Simulation summary

1. hydroxylated monoclinic HfO2(-111) surface (2.3 terminal OH/nm², 2.3 bridging OH/nm²), F atom (in F3S; bonded to S; F-S 1.59 Å; one of 2 alike) of reacted SF4 (split into F3S (on O) and F (on Hf)), surface concentration Γ = 0.76 nm⁻²: r2SCAN+rVV10 (remark: other products may be lower) height z (z = 0 at the top heavy atom of the adsorbate-free surface) 0.8 Å